{"compound": "beta-Si₃N₄", "system": "Si_{N}–Ti_{Si} center, charge +2, spin 3/2, on the N site with 3 Si at a mean 1.74 Å, about Cs symmetry, nucleus: Si with 4 N at 1.73 to 1.74 Å, 4.85 Å from the atom with the most spin, mean of 2 alike", "method": "HSE06", "remark": "the ground state is unsure; the isotropic part lacks core polarization", "²⁹Si A-tensor principal component of least magnitude [MHz]": -5.08, "²⁹Si hyperfine parameter A_2 (principal values ordered by magnitude) [MHz]": -5.22, "²⁹Si principal hyperfine coupling constant of largest magnitude [MHz]": -6.69}
{"compound": "the reaction SiH3CH3* → SiH2CH3* + H* on Co/Si-terminated CoSi(100) precovered with 1.3 iPr-amd per nm²", "system": "1.56 nm² cell, iPr-amd: N,N'-diisopropylacetamidinate", "method": "rev-vdW-DF2", "remark": "this method missed its lab check on clean surfaces' barriers", "reverse E_a relative to isolated adsorbed products [eV]": 0.63, "transition-state energy relative to the gas-phase reactant [eV]": -0.94}
{"compound": "amorphous In-Zn oxide (In:Zn = 2:1)", "system": "In atom (bonded to 5 O; 3.27 Å from the defect) at an O vacancy with one H 2.8 Å away (charge -1; as H on metal; the missing O was bonded to 3 In; the metals nearest to the vacant site are In at 1.4 Å, Zn at 2.0 Å, Zn at 2.4 Å, In at 2.5 Å and Zn at 3.2 Å)", "method": "LAK on r²SCAN geometries", "remark": "such values missed their lab check, which had only other elements; a learned potential made the glass; the structure isn't a minimum in HSE06; it may ionize in a larger cell; metals trap two of the electrons, and in HSE06 such forms are almost never as stable as charge +1; the sign means little, as η is near 1", "QCC C_Q for In-115 [MHz]": -184}
{"compound": "Mo(110) (clean)", "system": "band of the bend of CH bonded to two C and two Mo (mixed with the C-C stretch of C bonded to three C and Mo; one mode per cell) at the reacting site after the step Pt(MeCp)Me3 → Pt(MeCp)Me2* + Me*, computational cell 1.1 nm² in area", "method": "r²SCAN+rVV10", "remark": "such values missed their lab check in r2SCAN+rVV10; other bonds also changed, which the equation doesn't show; the product may have lower forms", "harmonic vibrational frequency [cm-1]": 763}